Q: What does PBEsol give for S substituting for N in hexagonal Sc3AlN2 (space group P6_3/mmc) (1 in 16)?
A: The ΔE_sub is 1.25 eV.

Task: estimate the PBEsol result for Ga substituting for In in hexagonal InSn (space group P-6m2) (1 in 18).
Answer: ΔE_sub 0.15 eV

Task: estimate the PBEsol result for Cd substituting for In in AgInHfS4 (space group Imma) (1 in 4).
Answer: ΔE_sub 0.94 eV

Task: estimate the r2SCAN+rVV10 result for Zn substituting for In in trigonal InAl4BAs6 (space group P3m1) (1 in 4) (remark: doubtful: it includes the strain energy of another functional's geometry).
Answer: ΔE_sub -0.15 eV

Q: What does HSE06+D3(BJ) give for As substituting for Se (site 3 of 5) in Hf2Zr3Se10 (space group P-1) (1 in 20) (remark: doubtful: it includes the strain energy of another functional's geometry)?
A: The ΔE_sub is 2.44 eV.

Task: estimate the HSE06 result for Br substituting for As in tetragonal CdAs2 (cadmium diarsenide) (space group I4_122) (1 in 16) (remark: doubtful: it includes the strain energy of another functional's geometry).
Answer: ΔE_sub 1.33 eV

Task: estimate the PET-OMat-S (machine-learned potential) result for vanadium substituting for Ta (14-fold site) in rhombohedral Ta6MnAl6 (space group R-3m) (1 in 24) (remark: not the ground state).
Answer: ΔE_sub 0.10 eV

Task: estimate the r2SCAN result for Li substituting for Pd (site 2 of 4) in tetragonal MgHf2Pd9 (space group P4/mmm) (1 in 18).
Answer: ΔE_sub 0.54 eV